a-In–Ga–Zn–O with cation ratio In:Ga:Zn = 1:2:1, O atom (bonded to 1 In and 3 Zn; 3.64 Å from the defect) at interstitial H (charge -1; as H on metal; nearest metals Zn at 1.7 Å, Ga at 1.9 Å, Zn at 2.4 Å, Ga at 2.5 Å and In at 3.4 Å); r²SCAN (remark: such values missed their lab check; a learned potential made the glass; usually not the lowest form at this charge); C_Q(¹⁷O) -2.44 MHz; EFG asymmetry parameter η 0.47
Rh(C2H4)2* → Rh(C2H4)* + C2H4* on AlCl-precovered (5.9 nm⁻²) Al/Rh-terminated RhAl(110), supercell area of 1.01 nm²; harmonic transition-state theory on r2SCAN+rVV10//rev-vdW-DF2 (remark: the same calculation in rev-vdW-DF2 missed its lab check on clean surfaces' barriers; an adsorbed state may be short-lived; the barrier may be too high, as the path starts above the reactants' lowest state; the layer rearranges into a higher form than its reference, and a lower one may exist; the barrier may be too low, as DFT didn't follow the whole path); log10 of the backward rate constant in site⁻¹ s⁻¹ at 300 °C and unit coverages -18.3
tetragonal SrTiO3 (space group I4/mcm), H at an interstitial site next to Al replacing Ti, charge +1, spin 1/2, about C1 symmetry, nucleus: Sr with 1 H at 2.44 Å and 11 O at 2.54 to 2.87 Å, 2.85 Å from the atom with the most spin; HSE (remark: some of the distortion may be the host's own; the isotropic part lacks core polarization); ⁸⁷Sr principal hyperfine coupling constant of smallest magnitude 4.41 MHz; ⁸⁷Sr principal hyperfine coupling constant of intermediate magnitude 4.79 MHz; strontium-87 hyperfine tensor eigenvalue with the largest absolute value 5.72 MHz
(111) face of bare iridium, ordered monolayer of the sulfonic acid C4H10O3S (R-SO3H → RSO3* + ½ H2, R = butyl), 4.49 molecules/nm², 2 per cell; rev-vdW-DF2 (remark: this kind of calculation missed its lab check; such tilts were far too large); mean tilt angle θ of the tails relative to the surface normal 34 °
β-Ga2O3 film (C2/m phase, (100) orientation, free-standing, 6 cation layers), indexing cell 12.2 × 3.0 × 5.8 Å, 2×1 surface supercell, bare faces, 2 Mg-for-Ga and 1 O vacancy per 35 Å² cell, dopants in the second cation layer from the surface; PBEsol on r2SCAN+rVV10 geometries (remark: the same calculation in r2SCAN+rVV10 missed its lab check); dopant segregation energy referenced to the mid-film site, negative when segregation is favored -0.110 eV per Mg
the reaction SiH3Cl* → SiH3* + Cl* on Si-terminated C54-TiSi2(111) precovered with 5.9 I per nm², 1.36 nm² cell; RPBE//rev-vdW-DF2 (remark: the layer has a lower arrangement that the search missed; the surface itself rearranges; the path may rise further; only an estimate, as no saddle converged; the reactant is unbound in this method, so this means little); activation energy (Ea) relative to the adsorbed reactant state 1.12 eV
coherent Si0.5Ge0.5/Si(001) heterostructure with Si0.5Ge0.5 strained to the substrate, Si atom (bonded to 1 H at 1.57 Å, 2 Si at 2.33 Å and 1 Ge at 2.37 Å; bonded to the added H; 7.5 Å into the Si0.5Ge0.5 from the interface) at interstitial H (charge +1; 8.3 Å into the Si0.5Ge0.5 from the interface) in a stack; HSE06 ΔSCF (remark: atoms' shifts narrowly missed their lab check; one small model of the interface; the frozen core made Si's shifts 12% too large in test molecules); Si 2p core-level shift relative to the same atom in the defect-free structure 0.85 eV
reaction of the Cl⁻ anion with In(OH)2(H2O)–OIn(OH)2(H2O) (model compound for In2O3) that cleaves the In–O linkage in water, pathway with the entering group first bound to the metal, at 1 M etchant with 3 more explicit waters; ωB97M-V/SMD//B3LYP-D4 (remark: this method missed its lab check; includes the metal's uptake of water; the metal may hold too few waters; forms with a further bridge, which can be much lower, were left out); free energy of the pre-reaction complex with respect to the isolated reactants at 25 °C -45.0 kJ mol⁻¹; Gibbs free energy of the first transition state (In-Cl bond formation) relative to the separated reactants at 25 °C -32.5 kJ mol⁻¹; ΔG(separated reactants → intermediate) at 25 °C, with the bond still intact and a new ligand other than water on the metal -61.2 kJ mol⁻¹; ΔG‡(TS2) with respect to the separated reactants for In–O bond scission at 25 °C -19.2 kJ mol⁻¹
wurtzite AlN, Ge replacing Al next to B replacing Al, charge 0, spin 1/2, about C1 symmetry, nucleus: Al with 4 N at 1.88 to 1.90 Å, 6.12 Å from the atom with the most spin; PBEsol on HSE06 geometries (remark: this charge is never the stable one; rough, as it's sensitive to the k-mesh; the isotropic part lacks core polarization); a_iso(²⁷Al) 48.0 MHz; ²⁷Al anisotropic hyperfine constant b (A∥ = a + 2b) 1.27 MHz
Cu (space group Fm-3m), interstitial O paired with Mn substituting for Cu, 108-atom host supercell; PBEsol on rescaled r2SCAN geometries (remark: not checked against measurements); binding energy of the lowest-energy configuration found (positive = attractive) 0.531 eV
beta-Ga2O3 (space group C2/m), Mg replacing Ga next to Hf replacing Ga, charge 0, on the Ga site with 6 O at 1.94 to 2.07 Å, atom: O with 2 Ga at 1.86 to 2.02 Å, 1 Hf at 2.10 Å and 1 Mg at 2.19 Å, 2.1 Å from the defect; r²SCAN; ground-state Bader charge of O -1.36 e; Bader charge difference Δq of O (defective minus pristine crystal) -0.05 e
H-saturated Ge(100)-(2×1) dimer surface, one H per dimer atom, reaction Ge-H* + Si2Cl6 → Ge-Si(SiCl3)Cl2* + HCl (ligand exchange on a hydrogen-ended surface; SiCl3 = trichlorosilyl), 1.28 nm² supercell; RPBE//r2SCAN+rVV10 (remark: not checked against measurements); E_ads before reaction (negative = bound) 0.64 eV; reaction energy after desorption of the gaseous product, relative to the separated reactants 0.91 eV; energy change from the separated reactants to the separated products, at the energetically preferred site found 0.79 eV; reaction energy from separated reactants to adsorbed products, before desorption 1.43 eV; desorption energy of the gaseous product -0.53 eV
Ge vacancy near the SiO2/Si0.5Ge0.5(001) interface (Si0.5Ge0.5 strained to Si), Si0.5Ge0.5 side of interface 2, d = 2.0 Å, NN = 1 Ge + 3 Si; HISS (remark: one site in one model; one charge is only metastable; the defect moves or rebonds away from this site; not converged with the cell's size; the same calculation in HSE06 missed its lab check); energy of the +2/+1 transition level relative to the valence-band edge of Si0.5Ge0.5 -0.61 eV
a-Y2Si2O7, reaction Si-O + NH3 → Si-NH2 + H-O of one molecule with one Si-O bond, single typical site, bond length 1.64 Å, target Si coordination: 4 O, leaving O coordination: 2 Si and 1 Y, angles to the bond at O: 101°, 121°; r2SCAN+rVV10 (remark: this method missed its lab check on reaction energies; a learned potential made the glass; other bonds change too; the search is unsure in glasses with a metal; includes a lasting rearrangement of the glass); ΔrE relative to the infinitely separated molecule and glass, negative if exoergic 1.48 eV
reaction WO2Cl2(g) + 1/2 CH3CH2OH(g) → W(s) + CO2(g) + 2 HCl(g) + 1/2 H2O(g); r2SCAN+rVV10//rev-vdW-DF2 (remark: this method missed its lab check, putting depositions too far uphill); reaction energy (electronic) 1.96 eV; ΔG_rxn (200 °C, each gas at 1 bar) 0.60 eV; ΔG_rxn (300 °C, each gas at 1 bar) 0.36 eV; ΔG_rxn (400 °C, each gas at 1 bar) 0.11 eV
GaP (F-43m) with C on 6.25% of the P sites (1.5×10²¹ cm⁻³), periodic array of neutral dopants, at the undoped r2SCAN lattice, no spin-orbit coupling; r²SCAN (remark: the same calculation in HSE06 missed its lab check); calculated band-gap change ΔEg for jellium hole doping of the pure host to the same carrier concentration 0.047 eV; optical effective mass for the same hole doping modelled by a uniform neutralising background instead of dopants 0.488 m_e; unscreened plasmon energy of the undoped host at matched hole density in a homogeneous neutralizing background 2.09 eV
amorphous ternary oxide containing gallium and zinc in a mole ratio of 2 to 1, Ga atom (with a share of the trapped electrons; neighbours O at 1.83, 1.83 and 2.00 Å; nearest metal Ga at 2.42 Å; 1.48 Å from the defect) at an O vacancy with one H 3.6 Å away (charge -1; as H on metal; the missing O was bonded to 2 Ga and 1 Zn; the metals nearest to the vacant site are Ga at 1.5 Å, Ga at 1.6 Å, Zn at 2.1 Å, Ga at 3.2 Å and Ga at 3.2 Å); HSE06 on r2SCAN geometries (remark: such values missed their lab check; a learned potential made the glass; metals trap two of the electrons; includes a lasting rearrangement of the glass); ⁷¹Ga quadrupole coupling constant (C_Q) 27.8 MHz; EFG asymmetry parameter η 0.82
Al3Ir (space group P6_3/mmc), free-standing [2-1-10] nanowire (d = 0.43 nm), modeled as a periodic Al3Ir cell of 4 atoms; PBEsol + non-self-consistent spin-orbit coupling on rescaled r2SCAN geometries (remark: run without spin, though it may be magnetic); electronic density of states at the Fermi energy, N(EF) 0.760 states/(eV atom)
CH3C(CH3)NC(CH2)NCH(CH2)CH2 adsorbed on Ni/Si-terminated NiSi(010) (axes b < a < c); rev-vdW-DF2 (remark: this method missed its lab check); ΔEf (vs. CH4(g), NH3(g), H2(g)) 6.18 eV
Mo (space group Im-3m), C-N interstitial pair, separated by 3.66 Å, 1 host atom adjacent to both, 6 Mo around C, 6 Mo around N, 108-site supercell; PBEsol on rescaled r2SCAN geometries (remark: not checked against measurements; the interaction reaches far, so further shells and periodic images may matter); Eb (positive if bound) 0.373 eV
rhombohedral Sb2Te3 (space group R-3m), Bi replacing Te, substitutional on Wyckoff site 6c, surrounded by 3 antimony atoms at a mean 3.00 Å, atoms taken from and returned to the pure elements; rev-vdW-DF2 with HSE06 band edges (remark: an unsure finite-size correction; not checked against measurements); defect formation energy at mid-gap 0.17 eV; ground-state defect charge for EF − EV = Eg/2 -1 e
hexagonal La2O3 (space group P-3m1), O-site vacancy next to Y replacing La, charge -2, on the O site with 6 La at 2.73 Å, atom: Y with 5 O at 2.22 to 2.53 Å, part of the defect; r2SCAN ΔSCF (remark: such values missed their lab check, which had only other elements; less sure, as charge may have moved towards the hole); Y 3d BE shift referenced to the yttrium-on-lanthanum defect with charge 0 -1.52 eV; core-hole screening contribution to the Y 3d binding-energy shift with respect to substitutional Y_La with charge 0 -0.95 eV
surface reaction CH3OH* → CH2OH* + H* over Rh(111) in the presence of 1.3 adsorbed acac groups per nm², 1.57 nm² cell, acac: acetylacetonate; r2SCAN+rVV10//rev-vdW-DF2 (remark: the same calculation in rev-vdW-DF2 missed its lab check on clean surfaces' barriers; the slab's lower magnetic state isn't used); activation energy (Ea) relative to the adsorbed reactant state 0.60 eV; reverse barrier height, Eb,rev, from products at infinite separation on the surface 0.65 eV
SiO2(101) (α-cristobalite, 4.9 single silanols/nm²), band of the bend of OH bonded to Si (mixed with the Si-O stretch of OH bonded to Si; motion of the slab's own bonds; the 3rd highest in wavenumber of 3 such; 2 modes per cell) at the reacting site before the step Zr-O-H* + HfCl4 → Zr-O-HfCl3* + HCl (earlier: ZrCl4 binds at O-H and loses Cl as HCl, then H2O replaces the grafted group's Cl with OH, releasing HCl (three times)), 1.6 nm² surface cell; GGA-PBEsol (remark: not checked against measurements; rough, from few k-points); IR band intensity per simulation cell (sum over both field directions parallel to the surface) 100 km/mol